First-principles data

formula & space group & theory & result \\
\hline
aluminum niobate & F$\bar{4}$3m & r²SCAN & lowest optical-branch frequency at the BZ center (negative for an imaginary mode) 43.45 cm^-1 \\
Al$_{2}$SiS & I$\bar{4}$2d & r²SCAN & lowest optical-branch frequency at the BZ center (negative for an imaginary mode) 128.6 cm^-1; direction-averaged lattice contribution to the thermal conductivity at 300 K 24.42 W/(m·K); lattice contribution to the thermal conductivity normal to the c axis at 300 K 24.43 W/(m·K); κ$_{L}$ along the c axis at 300 K 24.40 W/(m·K); Tr(κ$_{L}$)/3 at 300 K with zero isotopic mass variance 24.60 W/(m·K) \\